Task: estimate the r2SCAN + T-matrix and Boltzmann transport result for Cr_C in diamond (C) (+1 charge state with 1 unpaired e⁻, excluding scattering by free carriers) (remark: this method missed its lab check on dopants that give free carriers; leaves out scattering by the defect's spin or reorientation; rough, as it's largely extrapolated to long waves; rough, as its electronic state depends on the k-points; sensitive to a small gap between the defect's levels).
Answer: lattice thermal conductivity at 300 K (1e21 defects/cm³) 135 W/(m K)

Q: What does PBEsol (partly with r2SCAN force constants) + T-matrix and Boltzmann transport give for Ru_Ga in zincblende GaP in No. 216 (q = +1, defect density 1×10²⁰ cm⁻³, without phonon-carrier scattering) (remark: the same calculation in r2SCAN missed its lab check on dopants that give free carriers; the defect's scattering is probably a little low; from a small supercell, whose images affect the defect strongly)?
A: The lattice thermal conductivity at 300 K (free paths limited by boundaries to 20 nm) is 7.01 W/(m K), the lattice thermal conductivity at 300 K (free paths limited by boundaries to 100 nm) is 17.0 W/(m K) and the lattice thermal conductivity at 300 K (free paths limited by boundaries to 1000 nm) is 40.0 W/(m K).